Compound, Space group, Theory, Remark, E_form [eV per atom]
HfTi₂Ga intermetallic, P4/mmm, PBEsol, -, -0.31
Ge1 Pb5 Sn2, P3m1, HSE06, -, 0.25
Be₅Ti intermetallic, P6/mmm, LDA, -, -0.20
cesium potassium aluminum hydride Cs₂KAlH₆, Fm-3m, LDA, -, -0.42
barium sodium oxide Ba₂NaO₃, Immm, HSE06, -, -1.77
H1 Sb1 Si1, P3m1, rev-vdW-DF2, -, 0.17
MnCo2Pt, P4/mmm, HSE06, -, -0.48
PtIr₂CuAl₄ intermetallic, P4mm, r2SCAN, -, -0.82
lutetium scandium oxide LuSc₃O₆, R3, mBEEF, -, -3.81
rubidium lithium lead oxide Rb₂Li₂PbO₄, C2/m, optB88-vdW, -, -1.72
potassium sodium mercury arsenide K₂Na₂HgAs₂, R-3m, LDA, -, -0.45
ScSb2Se2S2Br, C2/m, optB88-vdW, doubtful: it includes the strain energy of another functional's geometry, -0.97
niobium zirconium tantalum silicide NbZrTa₂Si₂, I4mm, rVV10, -, -0.50
yttrium lutetium boride YLu₃B₄, Cm, r2SCAN, -, -0.48
Br3 Cl1 K1 O1 V1, P1, r2SCAN+rVV10, -, -1.73
molybdenum vanadium copper germanide MoVCu₂Ge₄, P4mm, r2SCAN, -, -0.04